First-principles data

Crystal & Symmetry & Case & Theory & Result \\
\hline
W2Al3 & I4/mmm & - & DFT (r2SCAN) & density of states within about 0.2 eV of the Fermi energy 0.429 states/eV per atom; VRH shear modulus G 73.16 GPa; Young's modulus E in the Hill approximation 191.5 GPa; C11 201.9 GPa; C12 166.4 GPa; C13 114.4 GPa \\
4H hexagonal silver & - & pressurized to 7.5 GPa & SCC-DFTB (tight binding) & density of states within about 0.2 eV of the Fermi energy 0.329 states/eV per atom; average Fermi velocity 11.54 10⁵ m/s \\